Computed values

DFT-HSE06 gives BaSrAuN (space group Cmcm) a computed VBM–CBM gap of 0.13 eV. r2SCANh gives Hg2SnGeP4 (space group I-4) a computed VBM–CBM gap of 0.68 eV. HSE06+D3 gives orthorhombic Ba₃Sc(CO₃)F₇ (space group Cmcm) a computed VBM–CBM gap of 7.22 eV. DFT-HSE06 predicts that monoclinic Cu₂SnSeS₂ (space group Cc) has a computed VBM–CBM gap of 0.74 eV. vdW-DF-cx gives Sc4In3Al (space group P4/mmm) a computed VBM–CBM gap of 0.00 eV. DD-r2SCANH with spin-orbit coupling predicts that BaGe2O5 (space group C2/c) has a computed VBM–CBM gap of 6.90 eV. DD-RSH-CAM with spin-orbit coupling gives gamma-Sn₃N₄ a computed VBM–CBM gap of 1.66 eV. When it is measured, the band gap is 1.6 eV (γ, spinel, direct, approximate). DD-r2SCANH with spin-orbit coupling gives rhombohedral zinc aluminum oxide ZnAl₁₀O₁₆ (space group R3m) a computed VBM–CBM gap of 8.44 eV. DFT-HSE06 predicts that orthorhombic cesium sodium titanium oxide CsNaTiO₃ (space group Cmcm) has a computed VBM–CBM gap of 5.16 eV. DFT-HSE06 predicts that orthorhombic lithium lanthanum copper oxide LiLa₄CuO₈ (space group Cmmm) has a computed VBM–CBM gap of 2.68 eV. HSEsol gives orthorhombic Al₅As₃S₃ (space group Pmm2) a computed VBM–CBM gap of 2.17 eV. DFT-HSE06 gives tetragonal potassium scandium telluride KScTe₄ (space group P4/nbm) a computed VBM–CBM gap of 0.41 eV.